Task: estimate the rev-vdW-DF2 result for SiCl₂ on Ni/Si-terminated NiSi(111) in the presence of preadsorbed silicon (13.0 × 10¹⁴ atoms/cm²) (1.16 nm² cell) (remark: this method missed its lab check on clean surfaces).
Answer: adsorption energy (negative if bound) -2.10 eV and change in adsorption energy from the clean surface (positive if weaker) 0.30 eV

Task: estimate the rev-vdW-DF2 result for CH₃Cl on Cu(111) (remark: this method missed its lab check).
Answer: adsorption energy (negative if bound) -0.32 eV and formation energy (against CH4(g), HCl(g) and H2(g)) 0.52 eV